Calculations on K3OI [Pm-3m] with r²SCAN+rVV10 yield a density of 2.99 g/cm³, an energy above competing phases of -4 meV/atom and a cohesive energy of 2.85 eV/atom.
With r²SCAN, we obtain for scheelite-type sodium dysprosium tungstate [I-4] a volume of 12.6 Å³/atom.
With r²SCAN+rVV10, we obtain for TiPb9O11 [P1] (nonmagnetic calculation) a density of 9.07 g/cm³ and a cohesive energy of 4.58 eV/atom.
Calculations on X1-lanthanum oxyorthosilicate with HSE yield a static dielectric constant of 14.2.
Calculations on scheelite-type sodium pertechnetate [I41/a] with G₀W₀@r²SCAN yield a calculated band gap by G0W0 of 5.31 eV.
Calculations on Sn3RhCa3 [C2/m] with r²SCAN yield a calculated band gap of 0.00 eV.
With r²SCAN+rVV10, we obtain for MnMg4Te4Se [I-4] a net magnetic moment of 0.00 μB/atom.
Calculations on Mg2TeO5 [Cmcm] with HSE yield a calculated band gap of 4.31 eV.